hexagonal BaPt2In (space group P6_3/mmc, #194) by DFT (LDA) (remark: doubtful) → density of states within about 0.4 eV of the Fermi level 0.408 states/eV per atom
orthorhombic Ti5NbAl6 (space group Immm, #71) by DFT-r2SCAN → density of states within about 0.4 eV of the Fermi level 0.727 states/eV per atom
YSc2Pd4In (space group R-3m), Hf substituting for Y, 1 in 4 by DFT-r2SCAN → density of states within about 0.4 eV of the Fermi level 0.548 states/eV per atom
tetragonal Nb2IrRh (space group P4/mmm, #123) by DFT-HSE06 → density of states within about 0.4 eV of the Fermi level 0.669 states/eV per atom, shear modulus (Hill average) 98.90 GPa, Young's modulus (Hill average) 264.0 GPa, elastic constant C11 334.9 GPa, elastic constant C12 249.8 GPa, elastic constant C13 194.8 GPa